{"compound": "BCl3 adsorbed at the bare (110) facet of RuAl", "system": "coverage 1.00 per nm², reacted: split into BCl2 (on Ru) and Cl (on Al and Ru), 1 B-Cl bond opened", "method": "vdW-DF2", "remark": "the same calculation in r2SCAN+rVV10 missed its lab check; other products may be lower", "reactive adsorption energy from the gas (negative if exothermic) [eV]": -1.25}
{"compound": "XeF2 adsorbed on hydroxylated bixbyite Y2O3(111), with 3.1 bridging OH per nm²", "system": "coverage 0.52 per nm², reacted: split into Xe (on Y) and 2 × F (on Y), 2 Xe-F bonds opened", "method": "r²SCAN+rVV10", "remark": "not checked against measurements; other products may be lower", "reactive adsorption energy from the gas (negative if exothermic) [eV]": -3.92}
{"compound": "HF over fluorinated m-HfO2(001) (7.6 F_br per nm²)", "system": "coverage 0.95 per nm², reacted: split into F (on Hf) and H (on O), 1 F-H bond opened", "method": "rev-vdW-DF2//r²SCAN+rVV10", "remark": "not checked against measurements; one of several forms of this termination; the surface is metastable, as it has a lower form", "reactive adsorption energy from the gas (negative if exothermic) [eV]": -1.43}
{"compound": "WOCl4 adsorbed on bare Ru(0001)", "system": "coverage 0.99 per nm², reacted: split into WOCl3 (on Ru) and Cl (on Ru), 1 W-Cl bond opened", "method": "rev-vdW-DF2", "remark": "the same calculation in r2SCAN+rVV10 missed its lab check", "reactive adsorption energy from the gas (negative if exothermic) [eV]": -4.53}
{"compound": "dried amorphous SiO2 with strained, exposed Si sites, 1.4 free OH/nm² and adsorbed CF3COOH", "system": "coverage 0.69 per nm², reacted: split into C2O2F3 (on Si) and H (on O), 1 O-H bond opened", "method": "ωB97M-V//r²SCAN+rVV10", "remark": "the same calculation in r2SCAN+rVV10 missed its lab check; one small patch, and a learned potential made the glass; the surface is metastable, as it has a lower form; other products may be lower", "reactive adsorption energy from the gas (negative if exothermic) [eV]": -2.27}
{"compound": "SF6/O-terminated TiN(111), the O filling every site of the would-be next N layer", "system": "coverage 1.08 per nm², reacted: split into SF4 (on Ti) and 2 × F (on Ti), 2 S-F bonds opened", "method": "rev-vdW-DF2", "remark": "not checked against measurements; an idealized termination; other products may be lower", "reactive adsorption energy from the gas (negative if exothermic) [eV]": -3.30}
{"compound": "HfCl4 adsorption on clean P4_2/mnm TiO2(110)", "system": "coverage 0.87 per nm², reacted: split into HfCl3 (on O and Ti) and Cl (on Ti), 1 Hf-Cl bond opened", "method": "ωB97M-V//r²SCAN+rVV10", "remark": "not checked against measurements; depends on the slab's thickness; other products may be lower", "reactive adsorption energy from the gas (negative if exothermic) [eV]": -3.31}
{"compound": "SiH2 on an otherwise clean Mo(110) surface", "system": "coverage 0.89 per nm², reacted: split into SiH (on Mo) and H (on Mo), 1 Si-H bond opened", "method": "RPBE", "remark": "the same calculation in r2SCAN+rVV10 missed its lab check; other products may be lower", "reactive adsorption energy from the gas (negative if exothermic) [eV]": -4.07}